First-principles data

| formula | space group | system | method | computed smallest direct gap [eV] |
|---|---|---|---|---|
| Ca2Rb2AsSb | P4mm | (001) biaxial strain, ε = +1% | GW (G₀W₀@PBE) | 2.290 |
| AlGa2P3 | C222 | (010) biaxial strain, ε = -1.5% | PBE0@PBE | 2.839 |